Simulation summary

one Al atom on a substrate-free 1T-HfSe2 single layer with an isolated Se vacancy in the upper atomic plane of Se, where it lands from above, in a periodic sheet of 47 atoms; HSE06+rVV10 on r2SCAN+rVV10 geometries; energy of the highest occupied state referenced to the atom-side vacuum level: -4.98 eV; ε_LUMO relative to E_vac on the atom's side: -4.71 eV
one Pd atom adsorbed on 6% biaxially tensile-strained free-standing pristine monolayer 1H-WSe2, where it lands, in a periodic sheet of 81 atoms; HSE06+rVV10 on r2SCAN+rVV10 geometries; energy of the highest occupied state referenced to the atom-side vacuum level: -5.40 eV; ε_LUMO relative to E_vac on the atom's side: -4.38 eV
one Ta atom on free-standing monolayer GaSe with one Se vacancy in the upper face, where it lands from above, in a periodic sheet of 63 atoms; HSE06+rVV10 on r2SCAN+rVV10 geometries; energy of the highest occupied state referenced to the atom-side vacuum level: -5.62 eV; ε_LUMO relative to E_vac on the atom's side: -3.81 eV
one rhodium atom on an unsupported, defect-free monolayer of 1H-MoTe2, where it lands, in a periodic sheet of 63 atoms; HSE06+rVV10 on r2SCAN+rVV10 geometries; energy of the highest occupied state referenced to the atom-side vacuum level: -5.13 eV; ε_LUMO relative to E_vac on the atom's side: -4.14 eV
free-standing monolayer h-BN with a four-atom hole (one N and its three neighbours) whose 6 rim atoms each carry one H, in a periodic sheet of 74 atoms; r2SCAN+rVV10; energy of the highest occupied state referenced to the vacuum level: -5.99 eV; energy of the lowest unoccupied state referenced to the vacuum level: -0.99 eV
Al adatom on freestanding 1H-MoS2 (monolayer, ε = 4% biaxial tension) with one S vacancy on each side, nearest to each other, where it lands, in a periodic sheet of 79 atoms; r2SCAN+rVV10; energy of the highest occupied state referenced to the atom-side vacuum level: -5.70 eV; ε_LUMO relative to E_vac on the atom's side: -5.33 eV
one sodium atom on an unsupported, defect-free monolayer of 1H-MoSe2, where it lands, in a periodic sheet of 81 atoms; HSE06+rVV10 on r2SCAN+rVV10 geometries (remark: the spin state depends on the k-mesh); energy of the highest occupied state referenced to the atom-side vacuum level: -3.55 eV; ε_LUMO relative to E_vac on the atom's side: -3.19 eV
isolated Cu atom on free-standing monolayer 1H-MoS2 with one Nb-for-Mo substitution, where it lands, in a periodic sheet of 81 atoms; HSE06+rVV10 on r2SCAN+rVV10 geometries; energy of the highest occupied state referenced to the atom-side vacuum level: -6.14 eV; ε_LUMO relative to E_vac on the atom's side: -3.99 eV
single W atom on freestanding 1H-WSe2 monolayer with an Se divacancy formed by removing the top and bottom Se atoms of one column, where it lands, in a periodic sheet of 79 atoms; r2SCAN+rVV10; energy of the highest occupied state referenced to the atom-side vacuum level: -4.75 eV; ε_LUMO relative to E_vac on the atom's side: -3.96 eV
one In atom on free-standing monolayer h-BN with a single B vacancy, at 2% biaxial tension, where it lands, in a periodic sheet of 71 atoms; r2SCAN+rVV10; energy of the highest occupied state referenced to the atom-side vacuum level: -5.64 eV; ε_LUMO relative to E_vac on the atom's side: -3.52 eV
Ru/1H-WS2 monolayer with one upper-face S monovacancy (one Ru atom, no substrate), where it lands from above, in a periodic sheet of 80 atoms; HSE06+rVV10 on r2SCAN+rVV10 geometries; energy of the highest occupied state referenced to the atom-side vacuum level: -5.79 eV; ε_LUMO relative to E_vac on the atom's side: -3.74 eV
one Sb atom on defect-free freestanding single-layer GaS, where it lands, in a periodic sheet of 64 atoms; r2SCAN+rVV10; energy of the highest occupied state referenced to the atom-side vacuum level: -5.61 eV; ε_LUMO relative to E_vac on the atom's side: -3.71 eV